compound; space group; case; theory; remark; result
LaPdGa; P6̄2m, hexagonal; -; HSE06; -; calculated VBM–CBM gap 0.00 eV
LaPdP; P63/mmc; (11-20) surface, 6.3 Å film; r2SCAN; -; "⟨d_NN⟩ 2.607 angstrom; height difference between the highest and lowest nuclei in the film 4.410 angstrom; min. internuclear distance 2.392 angstrom"
LaYInGa; F4̄3m, cubic; (110) face, film thickness 7.9 Å; r2SCAN; -; "⟨d_NN⟩ 3.191 angstrom; height difference between the highest and lowest nuclei in the film 6.012 angstrom; min. internuclear distance 3.125 angstrom"
YGaF₆; Fm3̄m, cubic; -; PBEsol; -; "ν_VRH 0.318; longitudinal sound speed in the polycrystalline material 6.576 km/s; v_t (polycrystal) 3.399 km/s; Debye temperature from elastic constants 443.7 K"
TaAuAg; P4/nmm, tetragonal; (110) face, film thickness 8.1 Å; r2SCAN+SOC; doubtful: it includes the strain energy of another functional's geometry; specific surface energy 1.79 J/m2
SnGeSe4; Pc; neutral Se vacancy (site 3 of 4), 36-atom cell; DD-r2SCANH; -; "calculated maximum bandgap in the neighbourhood of the Fermi energy 2.475 eV; calculated energy separation between the highest filled and lowest empty states 2.475 eV"
HfZr₃Ir₄Sn₄; Pm, monoclinic; -; PBEsol; -; E_form -0.62 eV per atom
MgCdZn₃Te₅; R3m, rhombohedral; (112̄0) face, film thickness 6.6 Å; r2SCAN; -; calculated minimum vertical band gap 2.288 eV
CaRh₂GaGe; P4/nmm, tetragonal; (100) face, film thickness 4.1 Å; PBEsol; -; specific surface energy 1.34 J/m2
PtSe₂Br₂; C2/m, monoclinic; freestanding sheet, 2-layer; r2SCAN+rVV10; -; cleavage energy E_cl 0.32 J/m2
FePt₂Zn; P4/mmm, tetragonal; (110) face, film thickness 7.8 Å; WC; -; "electronic DOS in a window of about ±0.2 eV centered on the Fermi energy 0.725 states/eV per atom; maximum site-projected spin moment 3.006 μ_B"
Cs2AuP; Cmcm; -; HSE06; -; "ρ 5.745 g/cm³; ⟨d_NN⟩ 3.027 angstrom; unit-cell edge length a 10.97 angstrom; unit-cell parameter b 7.699 angstrom; c-axis lattice parameter 6.759 angstrom; mean interatomic distance between phosphorus and its 2 nearest neighbouring atoms 2.401 angstrom"
RuRhZnSn; F4̄3m, cubic; (110) face, film thickness 4.4 Å; SOGGA; -; electronic DOS in a window of about ±0.2 eV centered on the Fermi energy 1.543 states/eV per atom
MgCdPt4Ga2; Cmmm; -; HSE06; -; calculated VBM–CBM gap 0.00 eV
Pd₈ZnIn₂; C2/m, monoclinic; -; PBEsol; without LO-TO splitting; highest-frequency Γ mode without LO–TO splitting 206 cm-1
Au₅Ag; Amm2, orthorhombic; neutral interstitial H atom, supercell size: 36 atoms; LDA; -; electronic DOS in a window of about ±0.4 eV centered on the Fermi energy 0.284 states/eV per atom